Within HSE, HfZrS6 (Pm) is found to have a computed energy gap of 1.90 eV.
the (10-10) C14 YOs2 surface (P63/mmc) (13.6 Å slab) was studied in vdW-DF, where its computed energy gap equals 0.00 eV. Measurements on bulk YOs2 (C14, P63/mmc) find a band gap of 0 eV (a metal, no gap).
A freestanding sheet of alpha-germanium monosulfide (2L) was studied in GGA-PBE, where its harmonic mean of the directional hole effective masses equals 1.328 mₑ.
Titanium incorporated on the indium sublattice in InRu (Pm-3m) (1/16 substitution) was studied in GGA-PBEsol (remark: doubtful), where its DOS within ~0.4 eV of EF equals 0.872 states/eV per atom.